DFT results

We ran r2SCAN+rVV10 on glassy Hf0.65Ta0.25Zr0.1O2.12 (remark: a learned potential made the glass) and found that its cv (harmonic, 500 K) is 0.339 J g⁻¹ K⁻¹ and its cv (harmonic, 600 K) is 0.350 J g⁻¹ K⁻¹.

When glassy Te0.85Se0.1Ge0.05 is calculated with r2SCAN+rVV10 (remark: a learned potential made the glass), the cv (harmonic, 500 K) is 0.206 J g⁻¹ K⁻¹ and the cv (harmonic, 600 K) is 0.206 J g⁻¹ K⁻¹.

We ran r2SCAN on non-crystalline Fe0.78B0.13Mo0.09 (remark: a learned potential made the glass) and found that its cv (harmonic, 500 K) is 0.441 J g⁻¹ K⁻¹ and its cv (harmonic, 600 K) is 0.447 J g⁻¹ K⁻¹.

When amorphous La59Nb41 oxide is calculated with r2SCAN+rVV10 (remark: a learned potential made the glass), the cv (harmonic, 100 K) is 0.182 J g⁻¹ K⁻¹, the cv (harmonic, 150 K) is 0.259 J g⁻¹ K⁻¹, the cv (harmonic, 200 K) is 0.314 J g⁻¹ K⁻¹, the cv (harmonic, 250 K) is 0.354 J g⁻¹ K⁻¹, the cv (harmonic, 300 K) is 0.382 J g⁻¹ K⁻¹ and the cv (harmonic, 400 K) is 0.418 J g⁻¹ K⁻¹.

We ran r2SCAN+rVV10 on amorphous Si50La30Hf20 oxide (remark: a learned potential made the glass) and found that its cv (harmonic, 100 K) is 0.175 J g⁻¹ K⁻¹, its cv (harmonic, 150 K) is 0.255 J g⁻¹ K⁻¹, its cv (harmonic, 200 K) is 0.318 J g⁻¹ K⁻¹, its cv (harmonic, 250 K) is 0.367 J g⁻¹ K⁻¹, its cv (harmonic, 300 K) is 0.406 J g⁻¹ K⁻¹ and its cv (harmonic, 400 K) is 0.461 J g⁻¹ K⁻¹.

When glassy carbon-hydrogen (51 at.% C and 49 at.% H, 2.213 g/cc) is calculated with r2SCAN+rVV10 (remark: a learned potential made the glass; the glass is under strong stress), the cv (harmonic, 100 K) is 0.144 J g⁻¹ K⁻¹, the cv (harmonic, 150 K) is 0.308 J g⁻¹ K⁻¹, the cv (harmonic, 200 K) is 0.493 J g⁻¹ K⁻¹, the cv (harmonic, 250 K) is 0.693 J g⁻¹ K⁻¹, the cv (harmonic, 300 K) is 0.904 J g⁻¹ K⁻¹ and the cv (harmonic, 400 K) is 1.32 J g⁻¹ K⁻¹.

When glassy silicon boron oxynitride (B/(Si+B) = 0.45, N/(N+O) = 0.1) is calculated with r2SCAN+rVV10 (remark: a learned potential made the glass), the cv (harmonic, 500 K) is 1.06 J g⁻¹ K⁻¹ and the cv (harmonic, 600 K) is 1.14 J g⁻¹ K⁻¹.

We ran r2SCAN+rVV10 on glassy Se0.54Sb0.27Ge0.19 (remark: a learned potential made the glass) and found that its cv (harmonic, 500 K) is 0.275 J g⁻¹ K⁻¹ and its cv (harmonic, 600 K) is 0.276 J g⁻¹ K⁻¹.

When glassy Ta0.59Y0.22La0.19O2.09 is calculated with r2SCAN+rVV10 (remark: a learned potential made the glass), the cv (harmonic, 500 K) is 0.369 J g⁻¹ K⁻¹ and the cv (harmonic, 600 K) is 0.381 J g⁻¹ K⁻¹.

We ran r2SCAN+rVV10 on glassy silicon magnesium oxynitride (Mg/(Si+Mg) = 0.46, N/(N+O) = 0.38) (remark: a learned potential made the glass) and found that its cv (harmonic, 100 K) is 0.244 J g⁻¹ K⁻¹, its cv (harmonic, 150 K) is 0.420 J g⁻¹ K⁻¹, its cv (harmonic, 200 K) is 0.569 J g⁻¹ K⁻¹, its cv (harmonic, 250 K) is 0.690 J g⁻¹ K⁻¹, its cv (harmonic, 300 K) is 0.787 J g⁻¹ K⁻¹ and its cv (harmonic, 400 K) is 0.926 J g⁻¹ K⁻¹.

When glassy Te0.52S0.43Ge0.05 is calculated with r2SCAN+rVV10 (remark: a learned potential made the glass), the cv (harmonic, 100 K) is 0.206 J g⁻¹ K⁻¹, the cv (harmonic, 150 K) is 0.242 J g⁻¹ K⁻¹, the cv (harmonic, 200 K) is 0.261 J g⁻¹ K⁻¹, the cv (harmonic, 250 K) is 0.272 J g⁻¹ K⁻¹, the cv (harmonic, 300 K) is 0.279 J g⁻¹ K⁻¹ and the cv (harmonic, 400 K) is 0.287 J g⁻¹ K⁻¹.

When non-crystalline Fe0.39Co0.33B0.28 is calculated with r2SCAN (remark: a learned potential made the glass), the cv (harmonic, 500 K) is 0.528 J g⁻¹ K⁻¹ and the cv (harmonic, 600 K) is 0.539 J g⁻¹ K⁻¹.

When non-crystalline Co0.7B0.18Fe0.12 is calculated with r2SCAN (remark: a learned potential made the glass), the cv (harmonic, 100 K) is 0.230 J g⁻¹ K⁻¹, the cv (harmonic, 150 K) is 0.323 J g⁻¹ K⁻¹, the cv (harmonic, 200 K) is 0.379 J g⁻¹ K⁻¹, the cv (harmonic, 250 K) is 0.413 J g⁻¹ K⁻¹, the cv (harmonic, 300 K) is 0.435 J g⁻¹ K⁻¹ and the cv (harmonic, 400 K) is 0.460 J g⁻¹ K⁻¹.

We ran r2SCAN on non-crystalline Fe-Co-B (20 at.% Co and 20 at.% B, balance Fe) (remark: a learned potential made the glass) and found that its cv (harmonic, 500 K) is 0.496 J g⁻¹ K⁻¹ and its cv (harmonic, 600 K) is 0.504 J g⁻¹ K⁻¹.

We ran r2SCAN on non-crystalline Zr-B (20 at.% B, balance Zr) (remark: a learned potential made the glass) and found that its cv (harmonic, 500 K) is 0.319 J g⁻¹ K⁻¹ and its cv (harmonic, 600 K) is 0.323 J g⁻¹ K⁻¹.

We ran r2SCAN+rVV10 on glassy Nb0.5Ta0.5O2.5 (remark: a learned potential made the glass) and found that its cv (harmonic, 500 K) is 0.434 J g⁻¹ K⁻¹ and its cv (harmonic, 600 K) is 0.450 J g⁻¹ K⁻¹.